Calculated properties

According to DFT (PBEsol), the (110) surface plane of Pd3InSn2 (Cmcm, orthorhombic) (12.2 Å thick layer) has a N(E) within ~0.2 eV of EF of 0.486 states/eV per atom.
At the DFT-LDA level, the (110) surface plane of HfAu2Zn (Fm-3m, cubic) (4.6 Å thick layer) shows a specific surface energy of 1.83 J/m2.
According to DFT-LDA, iodine incorporated on the bromine sublattice in RhTe6Br3 (R-3c, rhombohedral) (on 1 of 12 sublattice sites) (remark: doubtful: it includes the strain energy of another functional's geometry) has a substitutional energy of 0.26 eV.
At the HISS level, an atomically thin sheet of Mn2CoO6 shows an ionisation energy of 10.34 eV.
According to r2SCAN meta-GGA, HfTi2O (Cmmm) has a unit-cell edge length a of 4.629 Å, a unit cell dimension b of 8.332 Å, a c lattice constant of 3.008 Å, a density of 8.310 g/cm³, a ⟨dNN⟩ of 2.139 Å and a smallest interatomic separation of 2.080 Å.
At the WC level, a neutral vacancy on the silicon sublattice (next to 1 Ge, 4 Si, 3 Ta and 2 Ti) in Ti2Ta2Ge3Si5 (C2, monoclinic) (supercell of 24 atoms) shows a N(E) within ~0.4 eV of EF of 0.414 states/eV per atom.
At the PET-OMAD-S (machine-learned potential) level, phosphorus incorporated on the carbon sublattice (site 2 of 2) in Hf5C3Sn2 (C2/m, monoclinic) (on 1 of 9 sublattice sites) shows a substitutional energy of 0.37 eV.
According to r2SCAN+D3(BJ)-ATM, the (100) surface plane of CaAg2SnS4 (I-42m, tetragonal) (9.2 Å thick layer) (remark: doubtful: it includes the strain energy of another functional's geometry) has a specific surface energy of 0.79 J/m2.
According to rVV10, ordered IrI2.5Br0.5 (Cm, monoclinic) has an effective mass of electrons of 0.77 m0.
At the HSE06 hybrid DFT level, Al4GaB7P12 (P3m1) (middle pair) (remark: doubtful: the reference from which the result counts may be unsound) shows an energy change ΔE on forming the pair from isolated defects of -0.569 eV.
At the r2SCAN meta-GGA level, indium incorporated on the copper sublattice in ilmenite-type CuVO3 (R-3, rhombohedral) (on 1 of 8 sublattice sites) shows a total spin magnetic moment of the cell of 2 μ_B and a largest atomic spin magnetic moment of 0.923 μ_B.
According to r2SCAN+rVV10, manganese incorporated on the magnesium sublattice in MgScZr2C (P4/mmm, tetragonal) (on 1 of 8 sublattice sites) has a N(E) within ~0.4 eV of EF of 0.595 states/eV per atom, a spin polarization near the Fermi level of -3.03 %, a total spin magnetic moment of the cell of 3.727 μ_B and a largest atomic spin magnetic moment of 4.427 μ_B.